DFT results

C15H13KN2OS2 (#2) by r²SCAN → r²SCAN energy gap without spin-orbit interaction 2.14 eV
RbTlFeCl5 (#15) by r²SCAN+U+rVV10 → occupied Fe 3d band center relative to the valence band maximum -5.85 eV, 3p orbital population per Cl atom (occupied states) 5.6, occupied Cl 3p band center relative to the valence band maximum -1.82 eV
Sr2CuPtO6 (#87) by r²SCAN → net magnetic moment μ 0.30 Bohr magnetons per atom
CaV4O10 (Pmm2) by r²SCAN+U → mean-field critical temperature 92 K, Curie-Weiss temperature θCW -97 K, bandwidth of spin-wave excitations 40 meV, largest spin-wave velocity 13 km s⁻¹
Fr3WF7 (P4/mbm) by r²SCAN+U → convex hull distance ΔE_hull 0.0 meV atom⁻¹, ρ 6.66 g/cm3
orthorhombic CsCaI3 (Pnma) by r²SCAN+rVV10 → minimum calcium–iodine bond distance d_min 3.10 Å, minimum cesium–iodine bond distance d_min 3.83 Å
LiCu2Si (#225) by r²SCAN → Im ε_inter at ħω = 0.5 eV 24, Im ε_inter at ħω = 0.75 eV 13, Im ε_inter at ħω = 1 eV 2.9, Im ε_inter at ħω = 1.25 eV 1.0, Im ε_inter at ħω = 1.5 eV 0.45, Im ε_inter at ħω = 2 eV 1.2
Y3InAl3 (#12) by r²SCAN → 3p orbital population per Al atom (occupied states) 2.4, occupied Al 3p band center relative to the Fermi level -2.16 eV
YbSnF6 (#148) by HSE06 → theoretical minimum direct band gap 0.43 eV
La7RuBr12 (R-3) by r²SCAN+rVV10 → conduction-band effective mass 8.60 mₑ
K2Cu5Te5 (#63) by r²SCAN+rVV10 → mean atoms-in-molecules (AIM) basin volume for K 21.9 Å3, mean atoms-in-molecules (AIM) basin volume for Cu 14.3 Å3, mean atoms-in-molecules (AIM) basin volume for Te 37.2 Å3
Mg2NbBO6 (#62) by r²SCAN → 4d orbital population per Nb atom (occupied states) 2.5, occupied Nb 4d band center relative to the valence band maximum -3.30 eV, 2p orbital population per B atom (occupied states) 1.0, occupied B 2p band center relative to the valence band maximum -4.65 eV, 2p orbital population per O atom (occupied states) 5.1, occupied O 2p band center relative to the valence band maximum -2.26 eV
Ba4CoOs2O12 (R-3m) by r²SCAN+U → Fermi-level density of states g(EF) in the presence of SOC 0.28 per eV per atom
SrSc(PO4)2 (C2/m) by r²SCAN → minimum phosphorus–oxygen bond distance d_min 1.52 Å, minimum scandium–oxygen bond distance d_min 2.03 Å, minimum strontium–oxygen bond distance d_min 2.57 Å
Ba8NiAu2 (C2/m) by r²SCAN → density of electronic states at εF 0.86 per eV per atom
Rb3AuSe2 (#167) by r²SCAN+rVV10 → conduction-band effective mass 0.42 mₑ
Y3ScS6 (#58) by r²SCAN → mean Bader charge on yttrium atoms 2.03 e, mean Bader charge on scandium atoms 1.88 e, mean Bader charge on sulfur atoms -1.33 e
Ag2NiI4 (#42) by r²SCAN+U+rVV10 shifted to the HSE06 gap → refractive index na at 589 nm 2.41, index of refraction along b at a wavelength of 589 nm 2.72, refractive index for 589 nm light polarised parallel to the c-axis 2.48
Ba3In2OsO9 (Immm) by r²SCAN → mean Bader charge on barium atoms 1.59 e, mean Bader charge on indium atoms 1.98 e, mean Bader charge on osmium atoms 2.53 e, mean Bader charge on oxygen atoms -1.25 e
Sr2ScTaO6 (P21/c) by r²SCAN → conduction-band effective mass 0.83 mₑ
BaZn11 (I41/amd) by r²SCAN → formation energy from the elements -0.19 eV per atom
Sr2Au3Zn5 (P-4m2) by r²SCAN → C_abs/V of a small sphere in water (400–700 nm) 25 μm²/μm³, C_abs/V of a small sphere in water (700–1350 nm) 4.0 μm²/μm³
Tl3Mn2CrS6 (#12) by r²SCAN → size of the spin moment per manganese atom with spin-orbit interaction included 3.84 μ_B, size of the spin moment per chromium atom with spin-orbit interaction included 2.83 μ_B, total spin moment (SOC included) 10.99 μB per formula unit
LaCdB5O10 (#14) by r²SCAN + SOC → magnitude of the valence-band spin splitting 0.00 meV, valence-band spin-splitting constant 0.00 eV Å, spin-orbit-induced spin splitting in the conduction band 0.00 meV, conduction-band spin-splitting coefficient α 0.00 eV Å